First-principles data

When the As-F pair (As<sub>Si</sub>–F<sub>C</sub>) in 4H-SiC in P6<sub>3</sub>mc is calculated with HSE06, the total spin moment for q = +2 is 0 μB, the total spin moment for q = +1 is 1 μB and the total spin moment for q = 0 is 0 μB.
When a substitutional N impurity at the O site (N<sub>O</sub>) in BiSrO<sub>3</sub> in P2<sub>1</sub>/c (site 4e at 0.23 0.69 0.45, in equilibrium with the phases into which the crystal would decompose) is calculated with r²SCAN with HSE06 band edges (remark: further charges may be stable), the E<sub>form</sub> at the VBM (q = +1) is 4.17 eV and the E<sub>form</sub> at the VBM (q = -1) is 5.47 eV.
We ran r²SCAN on the (11-20) face of Al<sub>3</sub>ZnSc<sub>3</sub>Ge<sub>2</sub> in P-62m (a half-occupied layer of Al termination above ZnGe<sub>2</sub> and, on the other side, a half-occupied layer of Al termination above Al) and found that its mean surface energy γ is 1.32 J/m2 and its half the trace of the mean surface stress tensor (tensile positive) is 1.0 N/m.
When the (0 1 0) face of Cu<sub>3</sub>SnP<sub>4</sub>O<sub>16</sub> in Pm (2 O termination above CuSnP<sub>2</sub>O<sub>4</sub>, from the bulk band edges) is calculated with r²SCAN, the ionization energy is 7.90 eV.
When a missing Se atom (v<sub>Se</sub>) in rock-salt CaSe is calculated with r²SCAN+rVV10 with HSE06 band edges (remark: further charges may be stable), the luminescence band width at room temperature for capture of an electron by the defect with charge +2 is 0.37 eV.
We ran r²SCAN with HSE06 band edges on a substitutional Zn impurity at the Li site (Zn<sub>Li</sub>) in Li<sub>2</sub>PtI<sub>6</sub>O<sub>18</sub> in P3 (site 1a at 0 0 0, in equilibrium with the phases into which the crystal would decompose) and found that its defect formation enthalpy with the Fermi energy at midgap is 0.43 eV.
When a substitutional B impurity at the Si site (B<sub>Si</sub>) in MgCaSi in Pnma (in the growth that favours it most) is calculated with r²SCAN with HSE06 band edges (remark: further charges may be stable), the E<sub>form</sub> at the VBM (q = -1) is 1.81 eV.
When the (001) surface of CsCu5Se3 in Pmma (ending in Cs over 2 Se) is calculated with r²SCAN, the surface energy is 0.31 J/m2.
When a statistically disordered mixed crystal of Al<sub>x</sub>Ga<sub>1−x</sub>N (x = 0.883) in P6<sub>3</sub>mc is calculated with HSE06, the computed E<sub>gap</sub> is 5.25 eV.
When the (210) surface of MgRu2Ga2 in P4/mbm (ending in Mg over Ga and, on the other side, ending in Ga over Ga and Ru) is calculated with r²SCAN, the mean surface energy γ is 1.71 J/m2 and the half the trace of the mean surface stress tensor (tensile positive) is 2.3 N/m.
We ran r²SCAN+rVV10 with HSE06 band edges on a missing N atom (v<sub>N</sub>) in C<sub>20</sub>H<sub>10</sub>BF<sub>2</sub>N<sub>3</sub>S<sub>4</sub> in P-1 (site 2i at 0.26 0.86 0.28, in equilibrium with the phases into which the crystal would decompose) and found that its defect formation enthalpy with the Fermi energy at midgap is 1.82 eV.
When Sc3MoO6 in R-3 is calculated with r²SCAN+U, the average volume per atom is 12.1 Å^3/atom.
We ran r²SCAN on the (110) surface of Ag2BeSnS4 in I-42m (ending in half a plane of Ag over S) and found that its mean in-plane tensile surface stress is 0.8 N/m.
When H at an interstitial site (H<sub>i</sub>) in reidite (ZrSiO<sub>4</sub>) is calculated with DD-RSH-CAM, the (-1/+1) charge transition level above the VBM is 5.61 eV and the (-1/+1) charge transition level below the CBM is 1.70 eV.
When the (1 0 0) face of Zn<sub>4</sub>RhNiLa<sub>2</sub> in Amm2 (a half-occupied layer of Zn termination above LaNi and, on the other side, a half-occupied layer of Zn termination above Zn and LaRh) is calculated with r²SCAN, the mean surface energy γ is 1.23 J/m2 and the half the trace of the mean surface stress tensor (tensile positive) is 0.7 N/m.
When P on C's site next to S on C's site in C in Fd-3m is calculated with HSE06, the pair binding energy (isolated defects minus complex) for P<sub>C</sub><sup>+1</sup> + S<sub>C</sub><sup>+1</sup> ⇌ (P<sub>C</sub>–S<sub>C</sub>)<sup>+2</sup> is -1.84 eV, the pair binding energy (isolated defects minus complex) for P<sub>C</sub><sup>+1</sup> + S<sub>C</sub><sup>0</sup> ⇌ (P<sub>C</sub>–S<sub>C</sub>)<sup>+1</sup> is -0.26 eV, the pair binding energy (isolated defects minus complex) for P<sub>C</sub><sup>0</sup> + S<sub>C</sub><sup>-1</sup> ⇌ (P<sub>C</sub>–S<sub>C</sub>)<sup>-1</sup> is 2.07 eV and the pair binding energy (isolated defects minus complex) for P<sub>C</sub><sup>0</sup> + S<sub>C</sub><sup>-1</sup> + e⁻ ⇌ (P<sub>C</sub>–S<sub>C</sub>)<sup>-2</sup> is 2.19 eV.
When the Fe_Rh defect in InO6RhSr3 in R-3c, No. 167 is calculated with HSE06, the (0/+1) charge transition level above the VBM is 0.05 eV and the donor ionization energy (0/+1) is 3.26 eV.
We ran r²SCAN+rVV10 on the (110) surface of SnGeS3 in P21/c (ending in Sn over S) and found that its Δz of surface Sn (positive away from the slab center) is -0.20 Å.
When the (0 0 1) face of TiUBaO<sub>6</sub> in P2<sub>1</sub>/c (O termination above TiO, from the bulk band edges) is calculated with HSE06, the ionization energy is 7.13 eV.
We ran HSE06 on a statistically disordered mixed crystal of Cu<sub>x</sub>Ag<sub>1−x</sub>GaS<sub>2</sub> (x = 0.375) in I-42d and found that its computed E<sub>gap</sub> is 2.09 eV.
We ran HSE06 on the (100) surface of MgNiO3 in Pnma (ending in 2 O over Mg, from the bulk band edges) and found that its CBM depth below vacuum is 6.58 eV.
When migration of the Ag vacancy in ScNiAg<sub>2</sub>F<sub>7</sub> in Imm2 (ion charge: 1, path: the easiest that leads in all three directions) is calculated with r²SCAN+U on a learned potential's paths, the migration energy for three-dimensional diffusion is 0.46 eV.
When a substitutional Fe impurity at the Cu site (Fe<sub>Cu</sub>) in CdCu<sub>2</sub>GeTeS<sub>3</sub> in Cm (in the growth that favours it most) is calculated with r²SCAN with HSE06 band edges, the defect formation enthalpy with the Fermi energy at midgap is 0.55 eV.
We ran HSE06 on the (001) surface of MgHf2O5 in Cmcm (ending in O over HfO, from the bulk band edges) and found that its CBM depth below vacuum is 0.98 eV.